Relaxed structures from a DFT study of the reaction NiCl2* → NiCl* + Cl* on Ni/Si-terminated NiSi(111) precovered with 5.2 I per nm²

They can include metastable forms and reference structures, such as a clean host or a free molecule. Learned potentials proposed many of the starting structures, and made any amorphous part.

A slab (I6Ni42Si48), relaxed in rev-vdW-DF2 with the first 51 atoms held:
96
Lattice="12.2077 0 0 -3.6401 9.4845 0 0 0 25" pbc="T T F"
Si 10.925 0.632 6
Si 5.643 3.794 6
Si 0.36 6.955 6
Ni 10.224 2.833 6.214
Ni 4.942 5.995 6.214
Ni -0.341 9.156 6.214
Si 5.426 0.475 6.349
Si 0.144 3.637 6.349
Si 7.069 6.798 6.349
Si 1.746 1.488 6.425
Si 8.671 4.65 6.425
Si 3.389 7.811 6.425
Ni 3.874 2.291 6.56
Ni -1.409 5.453 6.56
Ni 5.516 8.614 6.56
Si 8.455 1.331 6.774
Si 3.172 4.492 6.774
Si -2.11 7.654 6.774
Ni 6.365 2.25 7.511
Ni 1.083 5.412 7.511
Ni 8.008 8.573 7.511
Ni -0.119 1.743 7.78
Ni 6.806 4.905 7.78
Ni 1.523 8.066 7.78
Si 9.998 2.662 8.517
Si 4.716 5.824 8.517
Si -0.567 8.985 8.517
Ni 2.372 1.702 8.731
Ni 9.297 4.863 8.731
Ni 4.015 8.025 8.731
Si 6.102 0.357 8.942
Si 4.499 2.505 8.866
Si 0.82 3.518 8.942
Si -0.783 5.667 8.866
Si 7.745 6.68 8.942
Si 6.142 8.828 8.866
Ni 8.229 1.16 9.077
Ni 2.947 4.321 9.077
Ni -2.336 7.483 9.077
Si 0.603 0.2 9.291
Si 7.528 3.361 9.291
Si 2.246 6.522 9.291
Ni 10.721 1.119 10.028
Ni 5.438 4.28 10.028
Ni 0.156 7.441 10.028
Ni 4.236 0.612 10.296
Ni -1.046 3.773 10.296
Ni 5.879 6.934 10.296
Si 2.147 1.531 11.033
Si 9.072 4.692 11.033
Si 3.789 7.854 11.033
Ni 6.71 0.582 11.208
Ni 1.477 3.752 11.208
Ni 8.346 6.891 11.278
Si 8.841 1.354 11.382
Si 5.158 2.384 11.427
Si 3.591 4.569 11.383
Si -0.121 5.548 11.437
Si -1.708 7.708 11.427
Si 6.808 8.711 11.416
Ni 7.301 3.149 11.537
Ni 0.397 0.047 11.596
Ni 2.02 6.377 11.634
Si -0.283 2.253 11.771
Si 6.564 5.38 11.822
Si 1.327 8.573 11.793
Ni 9.738 3.118 12.6
Ni 2.837 0.002 12.67
Ni 4.465 6.328 12.657
Ni 3.312 2.602 12.841
Ni -2.019 5.764 12.834
Ni 4.927 8.967 12.842
Si 6.56 0.33 13.567
Ni 5.792 2.562 13.607
Si 1.293 3.472 13.557
Ni 7.419 8.84 13.591
Ni 0.401 5.644 13.654
Si 8.173 6.617 13.65
Si 7.882 3.551 13.837
Si 9.598 1.163 13.94
Ni -0.454 1.869 13.963
Si 4.17 4.347 14.003
Si 2.545 6.124 14.007
Si -1.054 7.506 14.006
Ni 1.173 8.147 13.967
Si -2.684 9.391 14.045
Ni 6.346 5.157 14.085
Si -1.109 4.093 14.237
Si 4.244 0.973 14.285
Si 5.814 7.412 14.307
I 8.54 2.269 16.201
I 0.433 1.372 16.322
I 2.282 7.305 16.283
I 5.296 4.495 16.41
I 6.04 8.142 16.731
I 4.04 0.978 16.798
